Relaxed structures from a DFT study of the reaction CH3CH2OH* → CH3CH2O* + H* on Mo(110) precovered with 8.9 Cl per nm²

They can include metastable forms and reference structures, such as a clean host or a free molecule. Learned potentials proposed many of the starting structures, and made any amorphous part.

A slab (Cl10Mo64), relaxed in rev-vdW-DF2 with the first 32 atoms held:
74
Lattice="10.9074 0 0 -3.6358 10.2836 0 0 0 25" pbc="T T F"
Mo 0 0 6
Mo 2.727 0 6
Mo 5.454 0 6
Mo 8.181 0 6
Mo -0.909 2.571 6
Mo 1.818 2.571 6
Mo 4.545 2.571 6
Mo 7.272 2.571 6
Mo -1.818 5.142 6
Mo 0.909 5.142 6
Mo 3.636 5.142 6
Mo 6.363 5.142 6
Mo -2.727 7.713 6
Mo 0 7.713 6
Mo 2.727 7.713 6
Mo 5.454 7.713 6
Mo 0.909 1.285 8.226
Mo 3.636 1.285 8.226
Mo 6.363 1.285 8.226
Mo 9.089 1.285 8.226
Mo 0 3.856 8.226
Mo 2.727 3.856 8.226
Mo 5.454 3.856 8.226
Mo 8.181 3.856 8.226
Mo -0.909 6.427 8.226
Mo 1.818 6.427 8.226
Mo 4.545 6.427 8.226
Mo 7.272 6.427 8.226
Mo -1.818 8.998 8.226
Mo 0.909 8.998 8.226
Mo 3.636 8.998 8.226
Mo 6.363 8.998 8.226
Mo 5.449 0.014 10.423
Mo 8.175 0.003 10.43
Mo 7.271 2.588 10.422
Mo 9.996 2.573 10.399
Mo 0.904 5.147 10.43
Mo 6.376 5.133 10.413
Mo 9.073 5.137 10.422
Mo -0.015 7.713 10.424
Mo 2.715 7.721 10.431
Mo 4.537 2.571 10.491
Mo 3.636 5.136 10.498
Mo -2.729 7.72 10.49
Mo 5.46 7.715 10.498
Mo -0.906 10.282 10.528
Mo 1.84 2.556 10.553
Mo -3.614 10.269 10.552
Mo 6.364 1.253 12.503
Mo 8.206 3.839 12.537
Mo -0.877 6.436 12.504
Mo 9.039 1.359 12.639
Mo -0.085 3.881 12.639
Mo 2.714 3.894 12.633
Mo 4.625 6.372 12.59
Mo 1.865 6.49 12.647
Mo 3.593 8.933 12.647
Mo 0.898 9.008 12.596
Mo 6.324 8.998 12.633
Mo 0.867 1.316 12.653
Mo 5.456 3.913 12.703
Mo 7.219 6.407 12.704
Mo 3.694 1.277 12.873
Mo -1.789 8.948 12.871
Cl 1.318 4.835 14.514
Cl 4.972 10.001 14.514
Cl 5.309 0.254 14.575
Cl -0.548 2.317 14.586
Cl 4.03 3.181 14.625
Cl 7.17 4.575 14.614
Cl 3.466 7.19 14.604
Cl -0.287 7.767 14.574
Cl 7.437 7.996 14.625
Cl 2.052 0.478 14.662
